Crystal & Space group & Theory & Remark & Formation energy [eV/atom] & expt. \\
\hline
YSc2Ni3 & P4/mmm & DFT-LDA & - & -0.4 & - \\
Li3Nb2BiO9 & P-3m1 & r2SCAN meta-GGA & - & -2.1 & - \\
Al7As4Sb3 & R3m & PET-OMat-S+D3(BJ) (machine-learned potential) & - & -0.2 & - \\
CaRuPdIn & F-43m & WC & - & -0.2 & - \\
CuGaSi2O6 & R32 & HSE06 hybrid DFT & - & -1.9 & - \\
TaAu3 & I4/mmm & SCAN & - & -0.1 & - \\
ZrAu4Zn3 & P4/mmm & DFT (PBEsol) & - & -0.3 & - \\
Rb2AuH5 & I4mm & PET-OMAD-S (machine-learned potential) & - & -0.2 & - \\
TiCu2 & Cmcm & vdW-DF-cx & - & -0.1 & - \\
Nb3CoIr2Al6 & Cmmm & DFT-LDA & doubtful: it includes the strain energy of another functional's geometry & -0.6 & - \\
Sc2S3 & P21/m & optB88-vdW & doubtful: it includes the strain energy of another functional's geometry & -2.1 & Sc2S3 (Fddd): formation enthalpy = -1171.5 kJ/mol (298 K) \\
GeNi3Si2 & P4mm & r2SCAN meta-GGA & - & -0.2 & - \\
SrAu2Zn2 & I4/mmm & MACE-MPA-0 (machine-learned potential) & - & -0.5 & - \\
SrAg2Al2 & I4/mmm & HSE06 hybrid DFT & doubtful: it includes the strain energy of another functional's geometry & -0.2 & - \\
ZrPt2S2Se4 & P3m1 & vdW-DF2 & - & -0.8 & - \\
TiRu2RhAl2 & Cmmm & optB86b-vdW & doubtful: it includes the strain energy of another functional's geometry & -0.8 & - \\
Sc6Sn2O & Fm-3m & LAK & - & -1.0 & - \\
ordered Al0.75Ga0.25As0.5Sb0.5 & C2 & MACE-MPA-0 (machine-learned potential) & - & -0.3 & - \\
TiTe3 & P21/m & DFT-LDA & - & -0.5 & - \\
B3Al2N3P2 & R3m & r2SCAN meta-GGA & - & -0.4 & - \\
Zr3ScV4Ge4 & I4mm & r2SCAN meta-GGA & - & -0.7 & - \\
Ge7C & Cm & r2SCAN meta-GGA & - & 0.3 & - \\
SnSi4C5 & Imm2 & PET-MAD-S 1.6 (machine-learned potential) & - & -0.1 & - \\
VMo5Ge2 & P-4m2 & r2SCAN meta-GGA & - & -0.2 & - \\